First-principles data

Within r²SCAN, ZrIr6Ga5 [Cmmm] is found to have an ε_2 at 3 eV excluding the intraband (Drude) term of 16 and an ε_2 at 5 eV excluding the intraband (Drude) term of 10.
Cs2MnI4 [P2_1/m] was studied in r2SCAN+U+rVV10, where its mean atomic volume equals 46.4 Å^3/atom.